Calculated properties

With DFT-PBEsol, we obtain for antipolar o-Hf0.5Zr0.5O2 (Pbca) with 6.25% of cation sites occupied by Y and 6.25% by Ta (zero pressure, one Hf14Zr14Y2Ta2O64 SQS) (remark: not checked against measurements) a theoretical E_gap (counting any defect levels) of 3.68 eV.
Calculations on polar o-Hf0.5Zr0.5O2 co-doped with cation-site Al (12.5%) and anion-site F (6.25%) (zero pressure, one Hf14Zr14Al4O60F4 SQS) with r2SCAN+rVV10 (remark: not checked against measurements; a more distorted form of the stress-free polar phase is lower) yield a theoretical E_gap (counting any defect levels) of 4.53 eV.
Calculations on tetragonal ZrO2 (P42/nmc) with Ge on 12.5% of cation sites in a layer-by-layer filling of adjacent cation planes normal to the polar phase's c axis (fully relaxed Zr28Ge4O64 supercell) with DFT (r2SCAN) (remark: not checked against measurements; the tetragonal cell is distorted, and is tetragonal only on average) yield a theoretical E_gap (counting any defect levels) of 4.61 eV.
Calculations on a rutile TiO2 supercell (8 formula units) with 3 Hf substituting for Ti (one quasi-random cell, stress-free, space group Imm2) with HSE06 on r2SCAN+rVV10 geometries (remark: not checked against measurements) yield a theoretical E_gap of 3.92 eV.
Calculations on GaN in the NaCl (B1) structure containing 4.17% calcium and 4.17% titanium on the metal sites (zero pressure, one Ga44Ca2Ti2N48 SQS) with DFT (LDA) (remark: the same calculation in HSE06 missed its lab check) yield a theoretical E_gap (counting any defect levels) of 0.69 eV.
Calculations on perovskite SrTiO3 with 1 C for Ti in 8 formula units (stress-free, space group P1) with DFT-PBEsol (remark: not checked against measurements) yield a theoretical E_gap of 2.14 eV.
With DFT-PBEsol, we obtain for wurtzite Al0.75Sc0.25N with Si on 6.25% of the cation sites and compensating vacancies on 2.08% of the cation sites ((0001) film at -3% biaxial strain, one quasi-random Al32Sc12Si3N48 cell) (remark: the same calculation in HSE06 missed its lab check) a theoretical E_gap (counting any defect levels) of 2.63 eV.
Calculations on oxygen-deficient Al-doped rutile TiO2 (2 Ti-site Al and 1 O vacancy in 16 f.u.) (lowest arrangement found, (001) film clamped to the lattice of RuO2, space group Fmm2) with DD-PBE0 on r2SCAN+rVV10 geometries (remark: not checked against measurements; the rutile cell can't hold a distortion that may lower it) yield a theoretical E_gap of 3.33 eV.
With HSE06 on r2SCAN+rVV10 geometries, we obtain for HfO2 in the polar orthorhombic Pca2_1 phase ((101)-oriented film, -1% biaxial strain) (remark: not checked against measurements) a theoretical E_gap of 6.15 eV.
With HSE06 on r2SCAN+rVV10 geometries, we obtain for wurtzite Al0.67Sc0.33N with Ga on 50% of the cation sites (stress-free, one quasi-random Ga24Sc16Al8N48 cell, lowest unconstrained path found for polarization reversal in 48 formula units) a theoretical E_gap (at the transition state) of 3.69 eV.
Calculations on wurtzite GaN co-doped with Li (12.5% of cation sites) and Ti (25% of cation sites) (zero pressure, one Ga30Ti12Li6N48 SQS) with DFT (r2SCAN) (remark: the same calculation in HSE06 missed its lab check) yield a theoretical E_gap (counting any defect levels) of 1.50 eV.
With hybrid DFT (HSE06), we obtain for Pca2₁ HfO2 with 6.25% Sc on cation sites, compensated by vacancies on 1.56% of O sites (zero pressure, one Hf30Sc2O63 SQS) (remark: not checked against measurements) a theoretical E_gap (counting any defect levels) of 5.15 eV.
Calculations on antipolar orthorhombic (Pbca) HfO2 with Ba on 3.12% of the cation sites and compensating vacancies on 1.56% of the O sites (stress-free, one quasi-random Hf31BaO63 cell) with DFT (LDA) (remark: not checked against measurements) yield a theoretical E_gap (counting any defect levels) of 4.08 eV.
Calculations on wurtzite Al0.75Sc0.25N with 12.5% B on the cation sublattice (no applied stress, one quasirandom Al30Sc12B6N48 supercell, single-domain homogeneous reversal by way of the h-BN-type structure) with HSE06 on r2SCAN+rVV10 geometries yield a theoretical E_gap (at the transition state) of 2.89 eV.
Calculations on wurtzite AlN co-doped with Zn (8.33% of cation sites) and Hf (8.33% of cation sites) ((0001) growth plane, -1% biaxial strain, disorder represented by a single quasi-random Al40Zn4Hf4N48 supercell) with HSE06 on r2SCAN+rVV10 geometries (remark: this method missed its lab check) yield a theoretical E_gap (counting any defect levels) of 3.74 eV.
Calculations on anatase TiO2 with 1 Ga for Ti and 1 interstitial Li in 8 formula units (lowest arrangement found, stress-free, space group P222) with r2SCAN+rVV10 (remark: not checked against measurements) yield a theoretical E_gap of 2.42 eV.